Computed values

[ωB97M-V/C-PCM//B3LYP-D4] the aqueous reaction S(O)2(OH)(OOH) + GeH2(GeH3)2 → H2SO4 + GeH(OH)(GeH3)2, undissociated molecules at 1 mol/L in pure water, no explicit solvent (remark: checked against only a few measurements): ΔG_rxn at 25 °C = -363.7 kJ/mol
[CCSD(T)//PBE0-D3(BJ)] gas-phase reaction TeH(NEtMe) → Te + HNEtMe (remark: not checked against measurements; the products need a change of spin): enthalpy of activation at 298 K (one step) = 129.2 kJ/mol
[r2SCAN] an O vacancy near the interface of amorphous Al2O3 on bixbyite In2O3(001), 7.3 Å into the bixbyite In2O3 from interface 1, total charge +2, reaction: H in the O vacancy + H on a nearby anion → the vacancy + H2 (remark: one path at one site in one model; may include a change elsewhere in the stack; an end point may not be fully relaxed; only H's modes are counted; not checked against measurements): vibrational zero-point term in the forward activation barrier for ¹H = -0.098 eV, zero-point energy correction to the forward activation energy, with deuterium = -0.069 eV, ZPVE correction to the reverse reaction barrier with H = -0.062 eV, ΔZPE‡_rev (D) = -0.044 eV, reaction-energy shift from zero-point motion for ¹H = -0.035 eV, change in reaction energy due to zero-point energy, deuterated = -0.025 eV
[r²SCAN-D4//ωB97X-D3(BJ)] gas-phase dissociative electron attachment e⁻ + HfCpCl2 → HfCpCl + Cl⁻ (remark: not checked against measurements; a ground state's spin is unsure): minimum energy thermochemically required for the reaction at 0 K = 1.80 eV
[transition-state theory on optB88-vdW//r²SCAN+rVV10] bare (100) face of TiN, reaction [C2H3O2]* + Mo(PhEt)2 → [C2H3O2]Mo(PhEt)* + PhEt (Mo(PhEt)2 = bis(ethylbenzene)molybdenum) at a full inhibitor layer of acetic acid (bound by AcOH → C2H3O2* + ½ H2; 5.6 per nm²), less one molecule per cell,, 1.78 nm² cell, gas at 10 Pa (remark: not checked against measurements; from a constrained structure, not a true saddle; with estimated vibrations): log10 of the forward rate constant from the adsorbed state (s⁻¹) at 250 °C = -18.3
[a mean-field microkinetic model on RPBE//rev-vdW-DF2 (worse than guessing on published processes)] Ru-on-Ru(0001) thermal ALD (CpRu(CO)2Et → NH3 → H2), doses: 10 Pa for 2 s then 100 Pa for 10 s then 100 Pa for 10 s, with 5 s purges (remark: this model missed its lab check; the model has no sink for the precursor's carbon, so any that stays limits growth; no growth of Ru, with solid C favoured; that may be false, as this functional puts deposition too far uphill): net Ru loading per cycle at T = 400 °C = 0.054 atoms/nm²
[r²SCAN+rVV10] SiH2(NEt2)2 adsorbed on hydroxylated rutile SnO2(110), with 4.7 terminal OH and 4.7 bridging OH per nm², coverage 0.58 per nm², intact (remark: the gap nearly closes, so it's sensitive to the cell and method; at best metastable, as a reacted form is lower in r2SCAN+rVV10): min. d(H···N), H-bond with surface O-H as the donor = 1.83 angstrom, largest Δr(Si–N) upon adsorption = 0.048 angstrom, largest Δr(C–N) upon adsorption = 0.024 angstrom, largest Δr(Si–H) upon adsorption = -0.010 angstrom
[r²SCAN + T-matrix and Boltzmann transport] InAs, vacancy on As's site, charge +3, no free-carrier scattering, 1e20 defects/cm³ (remark: this method missed its lab check on dopants that give free carriers; the defect's scattering is probably a little low; the host's gap nearly or wholly closes in this functional; a lower structure may have been missed; this charge state may not be the stable one): lattice contribution to thermal conductivity at 300 K including boundary scattering with Lb = 20 nm = 2.15 W/mK, lattice contribution to thermal conductivity at 300 K including boundary scattering with Lb = 100 nm = 3.48 W/mK, lattice contribution to thermal conductivity at 300 K including boundary scattering with Lb = 1000 nm = 5.27 W/mK
[harmonic transition-state theory on RPBE//rev-vdW-DF2] cyclo[CH2CH2CH2CH2CH2CH2](ads) → cyclo[CH2CH2CH2CH2CH2CH](ads) + H(ads) on the Si-terminated (111) surface of C54-TiSi2: log10 of the reverse reaction rate per site in s⁻¹ at unit coverages and 300 °C = 2.0, log10 of the reactive sticking probability at 300 °C = -19.7
[optB88-vdW//rev-vdW-DF2] CH2CH adspecies on the Si termination of NiSi2(111) (remark: the same calculation in rev-vdW-DF2 missed its lab check): formation energy ΔEf with respect to gaseous CH4 and H2 = 1.85 eV
[r2SCAN] hafnium on the indium site near the interface of a-HfO2 on a-In2O3, 3.0 Å into the amorphous In2O3 from interface 1 (remark: one site in one model; the glass itself may hold the carrier; includes a wider rearrangement of the stack; the same calculation in HSE06 missed its lab check): thermodynamic charge-state transition energy (+3/+1) measured from the valence band top of amorphous In2O3 = 0.21 eV
[LAK on r²SCAN geometries] amorphous InGaZnO4, Ga atom (bonded to 4 O; 3.74 Å from the defect) at an O vacancy (charge 0; the missing O was bonded to 1 Ga and 3 Zn; nearest metals Ga at 1.5 Å, Zn at 1.5 Å, Zn at 2.6 Å, Zn at 2.7 Å and Ga at 3.6 Å) (remark: such values missed their lab check; a learned potential made the glass): ⁷¹Ga quadrupolar coupling constant C_Q = 15.2 MHz
[ωB97X-D3(BJ)] gas-phase abstraction Rh(Me-amd)(CO)2 + OH → Rh(CH3NC(CH3)NCH2)(CO)2 + H2O, Me-amd: N,N'-dimethylacetamidinate: Hirshfeld charge q(Rh) in the first product = 0.19 e, new O–H bond length in the second product = 0.96 angstrom, O-H Mayer BO (bond formed, product 2) = 1.00, Hirshfeld partial charge q(O) in the second product = -0.33 e
[a collision-limit estimate on CCSD(T)//PBE0-D3(BJ)] gas-phase reaction YCl3(PMe3) → YCl3 + PMe3 (remark: not checked against measurements): upper limit of log10 k∞ (k∞ in s⁻¹) at 200 °C = 2.4, upper limit of log10 k∞ (k∞ in s⁻¹) at 300 °C = 5.2, upper limit of log10 k∞ (k∞ in s⁻¹) at 400 °C = 7.1
[rev-vdW-DF2] an antiparallel bilayer of ZrSe2 sliding from AbC AcB to AbC BaC stacking, sites lettered from the bottom, anions in capitals (remark: not checked against measurements; sensitive to the choice of valence shells): interlayer binding energy Eb = 18.93 meV/Å², energy barrier for interlayer sliding = 13.12 meV per unit cell, E_barrier/A for interlayer sliding = 1.067 meV/Å², maximum lateral force per unit area during interlayer sliding = 247 MPa
[LDA] anatase TiO2 with 4 Al for Ti and 4 Ta for Ti in 8 formula units, lowest arrangement found, stress-free, space group P2/c, the ideal anatase cell's axes a ≤ b, single domain at 0 K and fixed strain (remark: the same calculation in r2SCAN+rVV10 missed its lab check): minimum principal static relative permittivity = 12.0, intermediate principal value of the static permittivity tensor = 12.9, largest principal static dielectric constant = 14.4
[optB88-vdW//rev-vdW-DF2] (CH3)2NNH2 adsorbed on Rh(111) precovered with 6.0 N per nm², 1.01 nm² cell (remark: the same calculation in rev-vdW-DF2 missed its lab check on clean surfaces; the layer has a lower arrangement that the search missed): adsorption energy E_ads (negative = bound) = -1.82 eV, weakening of adsorption relative to the clean surface (positive if weaker) = -0.09 eV
[scalar-relativistic LDA] free pair of neutral selenium and mercury atoms, lowest electronic state found, head-on collision, by centre-of-mass energy (remark: not checked against measurements): minimum internuclear distance at a collision energy of 1 eV = 1.923 angstrom, minimum internuclear distance at a collision energy of 3 eV = 1.823 angstrom, minimum internuclear distance at a collision energy of 10 eV = 1.642 angstrom, minimum internuclear distance at a collision energy of 30 eV = 1.428 angstrom, minimum internuclear distance at a collision energy of 100 eV = 1.169 angstrom, minimum internuclear distance at a collision energy of 300 eV = 0.938 angstrom
[HSE06] N2 interstitial in amorphous Ga-Zn oxide with a cation ratio of Ga:Zn = 2:1, at a site beside a void where it rests at charge 0 as an N2 molecule, with N bonded to no metal, and N bonded to no metal, Fermi level at the conduction band minimum, against N2 gas (remark: a learned potential made the glass; not checked against measurements; without dispersion; one site in one model): defect formation energy, q = 0 = 0.54 eV
[RPBE//rev-vdW-DF2] N–Si bond scission of SiN* to N* + Si* over the Si termination of tetragonal WSi2(112) (remark: the surface itself rearranges; the saddle has no imaginary mode on a rigid slab): intrinsic activation energy of the surface step, from the adsorbed reactant = 0.49 eV
[HSE06 on r²SCAN geometries] amorphous oxide with a metal composition of In:Ga:Zn = 1:1:4, O atom (bonded to 1 In, 1 Ga and 2 Zn; 3.28 Å from the defect) at an O vacancy (charge 0; the missing O was bonded to 1 In, 1 Ga and 1 Zn; nearest metals Ga at 1.4 Å, Zn at 1.5 Å, In at 2.8 Å, Ga at 3.3 Å and Zn at 3.5 Å) (remark: such values missed their lab check; a learned potential made the glass): nuclear quadrupole coupling constant C_Q of ¹⁷O = -3.60 MHz
[ωB97M-V without VV10//ωB97X-D3(BJ)] gaseous Ni(OH)(Me-amd), name: (N,N'-dimethylacetamidinato)(hydroxo)nickel (remark: not checked against measurements): orientationally averaged static electronic polarizability = 14.6 Å3
[transition-state theory on optB88-vdW//r²SCAN+rVV10] a-SiO2 (4.1 OH/nm²), reaction O-H* + HfCl4 → O-HfCl3* + HCl at a full inhibitor layer of pivalic acid (bound by tBuCOOH + OH* → C5H9O2* + H2O; 2.8 per nm²), 1.45 nm² cell, gas at 10 Pa (remark: not checked against measurements; one patch of a glass that a learned potential made; the slab has a lower form; with estimated vibrations): Arrhenius Ea of the reaction from the adsorbed state at 250 °C = 0.56 eV, log10 of the forward rate constant from the adsorbed state (s⁻¹) at 250 °C = 7.7, log10 kr (reverse reaction, kr in s⁻¹) at 250 °C = 11.6, decadic logarithm of the reaction probability per incident molecule at 250 °C = 0.0
[B2GP-PLYP-D3(BJ)//ωB97X-D3(BJ)] gas-phase dissociative electron attachment e⁻ + BMe3(AsH3) → BMe2(AsH3) + CH3⁻ (remark: not checked against measurements): minimum energy thermochemically required for the reaction at 0 K = 3.96 eV